{"formula": "TiAl3 (titanium trialuminide)", "sg": "I4/mmm, no. 139", "case": "chlorine at an interstitial site (Cl_i), p(Cl2) = 1 bar, compound formation neglected", "xc": "r²SCAN", "remark": "not checked against measurements", "log10 of the equilibrium concentration of dissolved Cl in atoms per host atom at 100 °C": -55.1, "log10 of the equilibrium concentration of dissolved Cl in atoms per host atom at 400 °C": -32.7, "log10 of the equilibrium concentration of dissolved Cl in atoms per host atom at 800 °C": -22.3}
{"formula": "gaseous hexacarbonylmolybdenum (Mo(CO)6)", "case": "C atom (bonded to O and Mo; one of 6 alike), isolated molecule", "xc": "RPBE ΔSCF on r2SCAN+rVV10 geometries", "remark": "its lab check passed, but lacked some of these elements", "C 1s binding energy (referenced to the vacuum level, calibrated to one measured line) [eV]": 293.06, "shift in C 1s core ionisation energy relative to carbon attached to 4 H in CH4 gas [eV]": 2.22}
{"formula": "amorphous Si3N4 with 4.3 NH2 and 4.3 NH per nm²", "case": "bis(ethylcyclopentadienyl)ruthenium adsorbed on a full inhibitor layer of benzoic acid (bound by PhCOOH + NH2* → C7H5O2* + NH3; 4.3 per nm²), 1.16 nm² cell, gas at 10 Pa", "xc": "transition-state theory on r2SCAN+rVV10", "remark": "not checked against measurements; one patch of a glass that a learned potential made; the slab has a lower form; with estimated vibrations", "common logarithm of the fraction of sites occupied by the intact molecule at equilibrium at 250 °C, disregarding reactions": -8.4}
{"formula": "amorphous indium gallium zinc oxide with an atomic ratio of In:Ga:Zn = 5:1:3", "case": "O atom (bonded to 2 In, 1 Ga and 1 Zn; 2.86 Å from the defect) (the higher in shift of 2 such) at an O vacancy holding one H (charge +1; as H on metal; the missing O was bonded to 2 In and 1 Zn; nearest metals In at 2.1 Å, In at 2.1 Å, Zn at 2.2 Å, In at 3.2 Å and Zn at 3.2 Å)", "xc": "r²SCAN", "remark": "not checked against measurements; a learned potential made the glass; without the cell's charged background, about 0.2 eV higher per unit of positive charge; with the core hole its sign may differ", "initial-state chemical shift of the O 1s binding energy from its mean in the defect-free film [eV]": 0.86, "initial-state oxygen 1s core-electron binding energy minus that of the same atom without the defect [eV]": 0.14}
{"formula": "amorphous ZrO2 sandwiched between TiN(001) electrodes, with extra oxygen at an areal density of 5.2 atoms/nm²", "case": "interface index 2", "xc": "GGA-PBEsol", "remark": "one small model of the interface; the same calculation in HSE06 failed its lab check", "metal–dielectric conduction band offset (CBO) relative to EF [eV]": 1.40}
{"formula": "amorphous InGaZnO4 (a-InGaZnO4)", "case": "O atom (bonded to 3 Ga; 2.81 Å from the defect) at interstitial H (charge -1; as H on metal; nearest metals Ga at 1.6 Å, Zn at 1.8 Å, Ga at 2.9 Å, In at 3.0 Å and Ga at 3.2 Å)", "xc": "HSE06 on r2SCAN geometries", "remark": "such values missed their lab check; a learned potential made the glass; usually not the lowest form at this charge", "¹⁷O QCC (C_Q) [MHz]": 4.50}
{"formula": "SiO2(0001) (α-quartz, 9.7 geminal silanols/nm²)", "case": "Ga atom (bonded to 3 C, and to O of the surface) of intact adsorbed GaMe3, 0.70 nm⁻² coverage", "xc": "HSE06 ΔSCF on r2SCAN+rVV10 geometries", "remark": "its lab check passed, but had no case like this; its calibration, in a metal, may not carry over", "Ga 2p3/2 XPS peak position on a binding-energy scale zeroed at the adsorbate-free surface's vacuum level and calibrated with one measured line [eV]": 1122.00}
{"formula": "technetium–thallium neutral-atom pair in isolation", "case": "ΔE = E_pair − ΣE_atom, lowest electronic state identified", "xc": "scalar-relativistic ωB97M-V", "remark": "not checked against measurements; lacks spin-orbit coupling, which matters here", "pair interaction energy at an interatomic distance of 1.8 Å [eV]": 10.19, "pair interaction energy at an interatomic distance of 2 Å [eV]": 3.405, "pair interaction energy at an interatomic distance of 2.2 Å [eV]": 0.538, "pair interaction energy at an interatomic distance of 2.4 Å [eV]": -0.494}
{"formula": "clean (0001) surface of ruthenium", "case": "C atom (bonded to H and 2 C, and to Ru of the surface; one of 2 alike) of intact adsorbed pyridine, 0.99 nm⁻² coverage", "xc": "r2SCAN+rVV10", "bond length d(C-H) [angstrom]": 1.08, "C-C bond length (min) [angstrom]": 1.43, "longest C–C bond length [angstrom]": 1.44, "bond length between adsorbate C and surface Ru [angstrom]": 2.15, "vertical offset Δz from the highest non-H atom of the pre-adsorption surface [angstrom]": 2.2}
{"formula": "gaseous SiH2(OSiH3)", "case": "name: dihydrido(siloxo)silicon", "xc": "ωB97M-V//ωB97X-D3(BJ)", "remark": "not checked against measurements", "vertical ionization energy [eV]": 8.15, "IP_ad [eV]": 6.95, "vertical electron affinity (VEA) [eV]": 0.78, "adiabatic electron affinity Eea [eV]": 1.57, "anion vertical electron detachment energy (VEDE) [eV]": 2.33}
{"formula": "a-InGaO (In:Ga = 1:1)", "case": "Ga atom (bonded to 4 O; 3.94 Å from the defect) at an O vacancy (charge 0; the missing O was bonded to 2 In and 1 Ga; nearest metals In at 1.6 Å, In at 1.8 Å, Ga at 2.2 Å, Ga at 3.6 Å and Ga at 3.7 Å)", "xc": "LAK on r2SCAN geometries", "remark": "such values missed their lab check; a learned potential made the glass", "⁷¹Ga quadrupolar coupling constant C_Q [MHz]": 6.9}
{"formula": "gas-phase reaction RhCp(C2H4)(CO) → RhCp(CO) + C2H4", "xc": "PBE0-D3(BJ)", "remark": "not checked against measurements; a ground state's spin is unsure", "bond-breaking enthalpy at 298 K [kJ mol⁻¹]": 203.9, "reaction entropy at 298 K and 1 bar [J/(mol K)]": 171}
{"formula": "Ba-alloyed SrTiO3 perovskite with 4 Ba on the Sr sublattice per 8 formula units", "case": "one quasi-random cell, (001) film at +1% biaxial strain, space group Ama2", "xc": "r2SCAN+rVV10", "remark": "not checked against measurements; for one orientation of the dopants", "average bond length at the Sr sites [angstrom]": 2.770, "shortest bond distance involving strontium [angstrom]": 2.658, "effective number of nearest neighbors around Sr": 11.7, "largest strontium shift from the ideal position [angstrom]": 0.13, "average bond length at the Ba sites [angstrom]": 2.822, "shortest bond distance involving barium [angstrom]": 2.745}
{"formula": "TiSi2(001) (Strukturbericht C54, clean surface)", "case": "N atom (bonded to 2 H and N) of intact adsorbed N2H4, 0.64 nm⁻² coverage", "xc": "r2SCAN+rVV10", "remark": "the thin slab distorts; the surface is metastable, as it has a lower form", "bond length d(N-H) [angstrom]": 1.02, "nitrogen–nitrogen bond length [angstrom]": 1.47, "vertical offset Δz from the highest non-H atom of the pre-adsorption surface [angstrom]": 3.0}
{"formula": "Cu (copper)", "sg": "Fm-3m, no. 225", "case": "substitutional Ag-F pair (both on Cu sites), separated by 3.02 Å, their lattice sites by 3.57 Å, 4 host atoms adjacent to both, 108-site supercell", "xc": "PBEsol on rescaled r2SCAN geometries", "remark": "the same calculation in r2SCAN missed its lab check on indium's pairs in Cu and Ag", "binding energy (positive for attraction) [eV]": 0.009}
{"formula": "H2 on fluorinated monoclinic ZrO2(-111) with 18.0 F/nm²", "case": "molecular adsorption, coverage 0.75 nm⁻²", "xc": "RPBE-D3//r2SCAN+rVV10", "remark": "not checked against measurements; the surface is metastable, as it has a lower form", "adsorption energy E_ads (negative = exothermic) [eV]": -0.09}
{"formula": "bare (111) surface of Cu2O", "case": "ordered monolayer of the carboxylic acid C12H22O2 (R-COOH → RCOO* + H*, R = undec-10-enyl, H* on a surface anion)", "xc": "r2SCAN+rVV10 on rev-vdW-DF2 geometries", "remark": "not checked against measurements; a non-stoichiometric surface may be more stable; a small difference, which magnifies errors; at one density or more, not every molecule is bonded to the surface; at one density or more, protons moved, so the layer isn't quite the equation's product; at one density or more, includes a rearrangement of the surface", "differential reaction energy per molecule from 3.23 to 4.84 molecules/nm² (negative = favorable) [eV]": -1.9}
{"formula": "wurtzite AlN with Zn on 16.7% of the cation sites and Hf on 16.7% of the cation sites", "case": "(0001) film at 0% biaxial strain, one quasi-random Al32Zn8Hf8N48 cell", "xc": "LDA", "remark": "the same calculation in r2SCAN+rVV10 missed its lab check", "high-frequency dielectric constant perpendicular to the c axis": 5.47, "ε∞ parallel to c": 5.74}
{"formula": "clean NiSi(010) slab (Miller indices referred to the Pnma cell with b shortest)", "case": "surface Si atom (bonded to 4 Ni and Si, and to Al of the adsorbate; 0.2 Å above the adsorbate-free surface's top heavy atom) beside intact adsorbed AlCl3, 0.89 nm⁻² coverage", "xc": "r2SCAN on r2SCAN+rVV10 geometries", "remark": "the thin slab distorts; the surface is metastable, as it has a lower form", "ground-state Bader charge of Si [e]": -0.30, "Bader atomic charge q(Si) in the core-hole final state, hole charge counted [e]": -0.94}
{"formula": "monoclinic hafnium oxide", "case": "niobium atom occupying a hafnium lattice site (NbHf), charge +1, atom: Hf with 7 O at 2.04 to 2.22 Å, 3.9 Å from the defect", "xc": "HSE06 ΔSCF on r2SCAN geometries", "remark": "such values missed their lab check, which had only other elements; the frozen core may make Hf's shifts 10 to 20% too large", "change in hafnium 4f binding energy from its perfect-crystal value [eV]": 0.30}
{"formula": "the gas-phase reaction GaCl2(NHiPr) → GaCl2 + NHiPr", "xc": "ωB97M(2)//PBE0-D3(BJ)", "remark": "not checked against measurements", "bond-breaking enthalpy at 298 K [kJ mol⁻¹]": 348.8}
{"formula": "reaction of Si(OH)3-SiH3 with H2O2/HF in water (Si-Si bond oxidation, silicon cluster model)", "case": "stepwise oxidation by 1 molar preassociated etchant with 3 added explicit waters", "xc": "ωB97M-V/SMD//B3LYP-D4", "remark": "this method missed its lab check", "ΔE‡_elec(gas) contribution to ΔG‡ (25 °C) [kJ mol⁻¹]": 7.5, "solvation part of ΔG_act (continuum model, T = 25 °C) [kJ mol⁻¹]": 34.1, "zero-point energy contribution to the Gibbs free energy of activation at 25 °C [kJ mol⁻¹]": 3.1, "ΔH_therm contribution to ΔG‡(25 °C) [kJ mol⁻¹]": -2.4, "ΔG‡ − ΔH‡ at 25 °C (entropic term, −TΔS‡) [kJ mol⁻¹]": 56.3}
{"formula": "gas-phase dissociative electron attachment e⁻ + Al(nPr)Cl → AlCl + nPr⁻", "xc": "B2GP-PLYP-D3(BJ)//ωB97X-D3(BJ)", "remark": "not checked against measurements", "0 K thermochemical limit for the reaction [eV]": 1.41}
{"formula": "the aqueous cleavage of the Si-Si bond of Si(GeH3)2(OH)-SiH3 (a cluster model of SiGe) by OH⁻", "case": "3 further explicit waters, etchant at 1 mol/L, associative path", "xc": "PBE0-D3(BJ)/SMD//B3LYP-D4", "remark": "this method missed its lab check", "ΔG(separated reactants → product complex) at 25 °C [kJ mol⁻¹]": -76.7}
{"formula": "amorphous silicon oxycarbide with 9% C and no H (modelled as Si42C10O64)", "case": "one Xe atom", "xc": "transition-state theory on rev-vdW-DF2 on r2SCAN+rVV10 geometries", "remark": "not checked against measurements; the glass is a bond-switching model; may hold only below about 10^3 Pa; uncertain by an order of magnitude or more; a real film may be far more permeable; in some cells the top is approximate, as no saddle converged", "log10 P (P in mol m⁻¹ s⁻¹ Pa⁻¹, dilute gas, 25 °C, median of 5 cells)": -51.0}
{"formula": "bixbyite indium oxide", "case": "lead atom occupying an indium lattice site (PbIn), charge +1, on the In site with 6 O at 2.13 to 2.23 Å, atom: In with 6 O at 2.11 to 2.26 Å, 3.4 Å from the defect", "xc": "HSE06 ΔSCF on r2SCAN geometries", "remark": "such values missed their lab check, which had only other elements", "In 3d BE shift referenced to the same crystallographic site in the pristine host [eV]": 0.42, "In 3d binding energy minus its site-averaged value in the defect-free lattice [eV]": 0.44}
{"formula": "initially bare Si0.5Ge0.5(100), with buckled dimers (p(2×2)), after adsorbing 16.3 F per nm²", "case": "simulation cell with a 1.23 nm² cross-section parallel to the surface", "xc": "r2SCAN+rVV10", "remark": "a rebuilt layer, which a real surface needn't reach; one random arrangement of the alloy", "pre-modification mean Bader charge, lifted surface Si bonded to 3 added F [e]": 0.04, "post-modification mean Bader charge, lifted surface Si bonded to 3 added F [e]": 2.68, "Si–Ge bond length before modification, averaged over the intact back bonds of raised surface Si bonded to 3 added F [angstrom]": 2.419, "⟨d(Si–Ge)⟩ after modification (unbroken back bonds, lifted surface Si bound to 3 added F) [angstrom]": 2.370}
{"formula": "deposition of WSi2(s) from WCl6(g) and 7 SiHCl3(g), releasing 5 SiCl4(g) and 7 HCl(g)", "xc": "ωB97M(2) with measured sublimation enthalpies and rev-vdW-DF2's formation energy of the solid", "remark": "the same calculation in ωB97M-V missed its lab check", "ΔH_298K for the reaction [eV]": -0.04}
{"formula": "polar o-phase (Pca21) Hf0.5Zr0.5O2 (001) layer between two grounded Ta (001) contacts", "case": "8 cation layers thick, ordered alloy, bcc Ta strained to match the film, abrupt interfaces, single domain, polarization referenced to cubic fluorite", "xc": "r2SCAN+rVV10", "remark": "not checked against measurements", "ratio of the out-of-plane polarization in the middle of the film to that of the bulk [%]": 95}
{"formula": "wurtzite AlN with 16.7% Be and 16.7% Sn on the cation sublattice", "case": "relaxed lattice parameters and positions (zero stress), one Al32Be8Sn8N48 SQS, no configurational averaging", "xc": "HSE", "remark": "the same calculation in r2SCAN+rVV10 missed its lab check", "thickness-extensional coupling factor squared, k_t² [%]": 5.7}
{"formula": "regular Al–O bond near the interface between amorphous InGa3Zn2O8 and amorphous Al2O3 on top of it", "case": "1.9 Å into the amorphous Al2O3 from interface 1, total charge 0, reaction: Al-O + H2 → Al-H + H-O", "xc": "r²SCAN", "remark": "one path at one site in one model; the bonds that change differ from those named; not checked against measurements", "initial-state energy relative to the isolated neutral site and gas-phase H2 [eV]": 1.65, "ETS relative to neutral site + H2(g) [eV]": 2.52}
{"formula": "BN", "sg": "P63mc", "case": "inversion domain boundary of Holt's type on (10-10), repeated every 31 Å", "xc": "r²SCAN", "remark": "not checked against measurements", "calculated BGN [eV]": 1.767, "VBM shift relative to the perfect crystal [eV]": 1.261, "conduction band offset relative to the perfect crystal (positive upward) [eV]": -0.506}